{"formula": "SrAl2Si2O8", "sg": "P21/c", "xc": "r2SCAN shifted to the HSE06 gap", "photon energy at which the direct absorption coefficient reaches 1 μm⁻¹ [eV]": 7.58, "theoretical onset energy in excess of the band gap E_g [eV]": 0.88, "photon energy at which the direct absorption coefficient reaches 10 μm⁻¹ [eV]": 8.34, "absorption coefficient at 589 nm from direct transitions [per μm]": 0.00, "theoretical maximum power conversion efficiency of a 0.5 μm thick solar cell from direct absorption [%]": 0.0}
{"formula": "KYO2", "sg": "P63/mmc", "xc": "r2SCAN shifted to the HSE06 gap", "photon energy at which the direct absorption coefficient reaches 1 μm⁻¹ [eV]": 5.77, "theoretical onset energy in excess of the band gap E_g [eV]": 0.03, "photon energy at which the direct absorption coefficient reaches 10 μm⁻¹ [eV]": 5.91, "absorption coefficient at 589 nm from direct transitions [per μm]": 0.00, "theoretical maximum power conversion efficiency of a 0.5 μm thick solar cell from direct absorption [%]": 0.0}
{"formula": "K2Zn2TeO6", "sg": "C2/m", "xc": "r2SCAN shifted to the HSE06 gap", "photon energy at which the direct absorption coefficient reaches 1 μm⁻¹ [eV]": 5.02, "theoretical onset energy in excess of the band gap E_g [eV]": 0.99, "photon energy at which the direct absorption coefficient reaches 10 μm⁻¹ [eV]": 5.59, "absorption coefficient at 589 nm from direct transitions [per μm]": 0.00, "theoretical maximum power conversion efficiency of a 0.5 μm thick solar cell from direct absorption [%]": 0.0}
{"formula": "Li6I5Br", "sg": "C2/m", "xc": "r2SCAN+rVV10 shifted to the HSE06 gap", "photon energy at which the direct absorption coefficient reaches 1 μm⁻¹ [eV]": 5.41, "theoretical onset energy in excess of the band gap E_g [eV]": 0.27, "photon energy at which the direct absorption coefficient reaches 10 μm⁻¹ [eV]": 5.85, "absorption coefficient at 589 nm from direct transitions [per μm]": 0.00, "theoretical maximum power conversion efficiency of a 0.5 μm thick solar cell from direct absorption [%]": 0.0}
{"formula": "CsCu2Br2Cl", "sg": "Cmcm", "xc": "r2SCAN+rVV10 shifted to the HSE06 gap", "photon energy at which the direct absorption coefficient reaches 1 μm⁻¹ [eV]": 3.58, "theoretical onset energy in excess of the band gap E_g [eV]": 0.30, "photon energy at which the direct absorption coefficient reaches 10 μm⁻¹ [eV]": 5.69, "absorption coefficient at 589 nm from direct transitions [per μm]": 0.00, "theoretical maximum power conversion efficiency of a 0.5 μm thick solar cell from direct absorption [%]": 1.2}
{"formula": "ZnSb2O(PO4)2", "sg": "P212121", "xc": "r2SCAN shifted to the HSE06 gap", "photon energy at which the direct absorption coefficient reaches 1 μm⁻¹ [eV]": 5.11, "theoretical onset energy in excess of the band gap E_g [eV]": 0.02, "photon energy at which the direct absorption coefficient reaches 10 μm⁻¹ [eV]": 5.64, "absorption coefficient at 589 nm from direct transitions [per μm]": 0.00, "theoretical maximum power conversion efficiency of a 0.5 μm thick solar cell from direct absorption [%]": 0.0}
{"formula": "C10H13N3O", "sg": "P-1", "xc": "r2SCAN+rVV10 shifted to the HSE06 gap", "photon energy at which the direct absorption coefficient reaches 1 μm⁻¹ [eV]": 4.52, "theoretical onset energy in excess of the band gap E_g [eV]": 0.08, "photon energy at which the direct absorption coefficient reaches 10 μm⁻¹ [eV]": 4.52, "absorption coefficient at 589 nm from direct transitions [per μm]": 0.00, "theoretical maximum power conversion efficiency of a 0.5 μm thick solar cell from direct absorption [%]": 0.0}
{"formula": "MnONH", "sg": "R3m", "xc": "r2SCAN+rVV10 shifted to the HSE06 gap", "photon energy at which the direct absorption coefficient reaches 1 μm⁻¹ [eV]": 3.52, "theoretical onset energy in excess of the band gap E_g [eV]": 0.27, "photon energy at which the direct absorption coefficient reaches 10 μm⁻¹ [eV]": 3.57, "absorption coefficient at 589 nm from direct transitions [per μm]": 0.00, "theoretical maximum power conversion efficiency of a 0.5 μm thick solar cell from direct absorption [%]": 1.1}
{"formula": "K4Er3InO8", "sg": "R-3m", "xc": "r2SCAN shifted to the HSE06 gap", "remark": "4f levels left out", "photon energy at which the direct absorption coefficient reaches 1 μm⁻¹ [eV]": 4.60, "theoretical onset energy in excess of the band gap E_g [eV]": 0.07, "photon energy at which the direct absorption coefficient reaches 10 μm⁻¹ [eV]": 5.50, "absorption coefficient at 589 nm from direct transitions [per μm]": 0.00, "theoretical maximum power conversion efficiency of a 0.5 μm thick solar cell from direct absorption [%]": 0.0}
{"formula": "KTP-type KVO(PO4)", "xc": "r2SCAN+U shifted to the HSE06 gap", "photon energy at which the direct absorption coefficient reaches 1 μm⁻¹ [eV]": 3.07, "theoretical onset energy in excess of the band gap E_g [eV]": 0.22, "photon energy at which the direct absorption coefficient reaches 10 μm⁻¹ [eV]": 4.95, "absorption coefficient at 589 nm from direct transitions [per μm]": 0.00, "theoretical maximum power conversion efficiency of a 0.5 μm thick solar cell from direct absorption [%]": 3.9}
{"formula": "Na3Al(BO3)2", "sg": "P-3m1", "xc": "r2SCAN shifted to the HSE06 gap", "photon energy at which the direct absorption coefficient reaches 1 μm⁻¹ [eV]": 6.19, "theoretical onset energy in excess of the band gap E_g [eV]": 1.57, "photon energy at which the direct absorption coefficient reaches 10 μm⁻¹ [eV]": 7.88, "absorption coefficient at 589 nm from direct transitions [per μm]": 0.00, "theoretical maximum power conversion efficiency of a 0.5 μm thick solar cell from direct absorption [%]": 0.0}
{"formula": "K2TlPaF8", "sg": "I-4m2", "xc": "r2SCAN shifted to the HSE06 gap", "photon energy at which the direct absorption coefficient reaches 1 μm⁻¹ [eV]": 4.54, "theoretical onset energy in excess of the band gap E_g [eV]": 0.04, "photon energy at which the direct absorption coefficient reaches 10 μm⁻¹ [eV]": 4.57, "absorption coefficient at 589 nm from direct transitions [per μm]": 0.00, "theoretical maximum power conversion efficiency of a 0.5 μm thick solar cell from direct absorption [%]": 0.0}